Simulation summary

## ferroelectric orthorhombic hafnia, oxygen self-interstitial, net spin 1 μB at charge +1 and 0 μB at charge 0
DD-r2SCAN results
remark: one charge is never the lowest (negative U); the carrier changes its orbital on the way; such barriers missed their lab check, and real ones can be far lower
Marcus barrier for hole capture in charge state 0: 0.00 eV

## α-quartz silica, zirconium–gallium complex (Zr(Si)–Ga(Si)), net spin 1 μB at charge 0 and 0 μB at charge -1
DD-r2SCAN results
remark: the pair isn't bound at some charges; such barriers missed their lab check, and real ones can be far lower
Marcus barrier for hole capture in charge state -1: 0.45 eV

## silicon (Si), chromium–indium complex (Cr(i)–In(Si)), net spin 4 μB at charge +1 and 5 μB at charge 0
HSE06 results
remark: such barriers missed their lab check, and real ones can be far lower
Marcus barrier for electron capture in charge state +1: 1.40 eV
Marcus barrier for hole capture in charge state 0: 0.17 eV

## β-Si3N4 (P63/m), C on Si's site next to C on Si's site, net spin 0 μB at charge -2 and 1 μB at charge -3, in a metastable form at charge -2
DD-r2SCAN results
remark: it has rearranged away from the named sites; one charge is never the lowest (negative U); the carrier changes its orbital on the way; one vibration describes it poorly; such barriers missed their lab check, and real ones can be far lower
Marcus barrier for electron capture in charge state -2: 0.22 eV

## aluminum arsenide (AlAs), aluminum vacancy, net spin 3 μB at charge 0 and 2 μB at charge -1
DD-r2SCAN results
remark: the spin is unsure; such barriers missed their lab check, and real ones can be far lower
Marcus barrier for electron capture in charge state 0: 1.25 eV
Marcus barrier for hole capture in charge state -1: 0.25 eV

## 4H-silicon carbide, fluorine–vacancy complex (F(i)–V(Si)), on the hexagonal site of Si, net spin 1 μB at charge 0 and 2 μB at charge -1
DD-r2SCAN results
remark: the spin is unsure; may be a broken-symmetry spin state; other motions may carry the capture; such barriers missed their lab check, and real ones can be far lower
Marcus barrier for electron capture in charge state 0: 0.79 eV

## α-quartz GeO2 (P3121), S on O's site, net spin 0 μB at charge +2 and 1 μB at charge +1, in a metastable form at charge +2
HISS results
remark: the same atoms are lower as another defect; a lower electronic state was found; other motions may carry the capture; one vibration describes it poorly; such barriers missed their lab check, and real ones can be far lower
Marcus barrier for electron capture in charge state +2: 0.32 eV

## A-lanthana, chromium substitutional on lanthanum, net spin 4 μB at charge -1 and 5 μB at charge -2, in a metastable form at charge -1
HISS results
remark: one charge is never the lowest (negative U); the spin is unsure; the host also self-traps holes; such barriers missed their lab check, and real ones can be far lower
Marcus barrier for hole capture in charge state -2: 2.40 eV